DFT results

Formula & Case & Method & Remark & Result \\
\hline
the gas-phase silylation BCl3 + SiH2Cl2 → BCl2SiHCl2 + HCl & - & CCSD(T)//ωB97X-D3(BJ) & not checked against measurements & 298 K activation enthalpy for the singlet channel measured from the separated-reactant asymptote 189.9 kJ mol⁻¹ \\
gas-phase bond fission of HOI yielding OH + I & - & B2GP-PLYP-D3(BJ)//ωB97X-D3(BJ) & not checked against measurements & bond dissociation energy at 0 K 1.91 eV \\
bare W(110) & surface W atom (bonded to 10 W, and to Si of the adsorbate; level with the adsorbate-free surface's top heavy atom) beside reacted Si(OEt)4 (split into C6H15O3Si (on W) and C2H5O (on W)), coverage 0.88 per nm² & RPBE ΔSCF on r2SCAN+rVV10 geometries & its lab check passed, but had no case like this; other products may be lower & W 4f7/2 core-electron binding energy (CEBE) from E$_F$ on a scale anchored to one measured line 30.89 eV; tungsten 4f7/2 core-electron binding energy shift (ΔCEBE) from the same level in the substrate -0.51 eV \\
pristine Ru(0001) surface & reaction MoO2Cl2 → MoOCl2* + O* (dissociative adsorption), slab model with a 1.01 nm² lateral cell & rev-vdW-DF2//r2SCAN+rVV10 & not checked against measurements & adsorption energy before reaction (negative if bound) -3.12 eV; reaction energy ΔE, separated reactants → product, at the most favorable site found -2.93 eV \\
beta-silicon nitride & silicon–nitrogen divacancy, charge +1, spin 1, on the N site with 3 Si at a mean 1.73 Å, about C1 symmetry, nucleus: N with 3 Si at 1.70 to 1.74 Å, 4.83 Å from the atom with the most spin, mean of 2 alike & PBEsol on HSE06 geometries & - & ¹⁴N isotropic hyperfine coupling constant 2.31 MHz; ¹⁴N anisotropic hyperfine constant b (A∥ = a + 2b) 1.42 MHz; quadrupolar coupling constant C$_Q$ for nitrogen-14 -1.97 MHz; net unpaired spin inside the atomic Voronoi polyhedron 0.053 electrons \\
amorphous phase of In-Ga-Zn-O with 2:1:1 cation stoichiometry & Zn atom (bonded to 4 O at 1.92 to 2.11 Å), undefected host, quenched structure no. 7 & LAK on r2SCAN geometries & such values missed their lab check; a learned potential made the glass & C_Q (e²qQ/h) of ⁶⁷Zn 22.7 MHz \\
ferroelectric orthorhombic (Pca2_1) Hf$_{0.5}$Zr$_{0.5}$O$_2$(001) sandwiched between short-circuited Si-terminated CoSi$_2$(001) electrodes & 16-cation-layer single-domain film, chemically ordered alloy, fluorite-type CoSi$_2$ electrodes strained to match it, atomically abrupt interfaces, cubic fluorite as the polarization reference & PBEsol with a finer k-mesh on r2SCAN+rVV10 geometries & the same calculation in r2SCAN+rVV10 missed its lab check; the electrode is strained by up to 5.1%; includes any change in the interface's bonding & change in electron barrier height on polarisation reversal (pointing away from the electrode minus towards it) 0.01 eV \\
NO adsorbed on a free monolayer of h-BN & coverage 0.74 per nm², intact & rev-vdW-DF2//r2SCAN+rVV10 & not checked against measurements & E$_{ad}$ (negative values indicate attraction to the surface) -0.14 eV \\